Computed values

Task: estimate the r2SCAN+rVV10 result for TlTb4Se3 in I4/mmm.
Answer: density 8.85 g/cm³, energy above competing phases -9 meV/atom and states at Fermi level 0.25 per eV per atom

Task: estimate the r2SCAN+rVV10 result for the (10-10) surface of Ti5CuBi3 in P63/mcm, no. 193.
Answer: work function 4.25 eV

Task: estimate the r²SCAN result for the (11-22) surface of Ti5Si3C in P63/mcm, no. 193.
Answer: surface energy 2.18 J/m²

Task: estimate the r2SCAN+rVV10 result for Heusler Ni2ZrIn in Fm-3m, no. 225.
Answer: elongation of the equilibrium shape 1, flatness of the equilibrium shape 1, mean surface energy of the equilibrium shape 1.93 J/m², formation energy of a 5 nm particle -0.213 eV per atom and sphericity of the equilibrium shape 0.93

Task: estimate the r²SCAN result for Pd2Cd in Pnma.
Answer: net moment 0.00 μB per atom

Task: estimate the HSE result for La2Zn2O5 in Pnma, no. 62.
Answer: calculated least direct gap 3.40 eV and calculated band gap with spin-orbit coupling 3.40 eV

Q: What does r²SCAN give for a neutral Th-site vacancy in ThRh5As2 in Immm, no. 71?
A: The change of the net moment by a vacancy is 0.00 μB.

Q: What does r²SCAN give for NbGaGe in Cmcm?
A: The shear modulus is 96 GPa and the Young's modulus is 235 GPa.

Task: estimate the r²SCAN result for Zr2BN in R-3m, no. 166 (no spin).
Answer: energy of formation -1.29 eV per atom

Q: What does RPBE give for the (100) surface of antiperovskite Sc3InN (remark: on the Sc2N side of (100), with the saddle 1.07 eV below the gas)?
A: The barrier to splitting gaseous N2 in RPBE is 0.00 eV.

Task: estimate the r2SCANh result for Ag4SnSe5 in I4/m, no. 87.
Answer: calculated band gap 0.00 eV

Task: estimate the r²SCAN result for NbNiB3 in Cmcm (remark: the magnetic order is undecided).
Answer: net moment 0.04 μB per atom